{"compound": "PbGeSeS3", "space_group": "P1", "method": "PBEsol", "calculated density [g/cc]": 4.719, "nearest-neighbor distance averaged over all atoms [Å]": 2.301, "cell parameter a [Å]": 5.593, "unit-cell edge length b [Å]": 5.706, "c [Å]": 6.362, "mean Pb-site bond distance (CN = 4) [Å]": 2.560}
{"compound": "ordered Hf0.5Zr0.5O2", "space_group": "P-4m2", "method": "PBE", "calculated density [g/cc]": 8.113, "nearest-neighbor distance averaged over all atoms [Å]": 2.072, "cell parameter a [Å]": 3.605, "c [Å]": 5.255, "mean Zr-site bond distance (CN = 4) [Å]": 2.077}